First-principles data

F adsorbed on clean Si(100)-p(2×2) with tilted dimers, 1.7 atoms/nm², surface area of 1.18 nm² per cell by r²SCAN+rVV10 (remark: this method missed its lab check on level shifts) -> highest occupied level of the slab (relative to vacuum) -5.64 eV, lowest unoccupied level of the slab (relative to vacuum) -5.10 eV